Calculated properties

We ran HSE06 with spin-orbit coupling on trigonal PbHgS₂ [P3m1] and found that its direct–fundamental bandgap difference ΔEg in HSE06 with SOC is 0.07 eV and its valence-band-edge valley splitting calculated with HSE06 is 0.000 meV.
When gallium(III) arsenide is calculated with HSE06 with spin-orbit coupling, the direct–fundamental bandgap difference ΔEg in HSE06 with SOC is 0.00 eV.
When LuI2Br [C2/m] is calculated with HSE06 with spin-orbit coupling, the direct–fundamental bandgap difference ΔEg in HSE06 with SOC is 0.05 eV.
When tetragonal CsPbHgF₃ [P4mm] is calculated with HSE06 with spin-orbit coupling, the direct–fundamental bandgap difference ΔEg in HSE06 with SOC is 0.78 eV.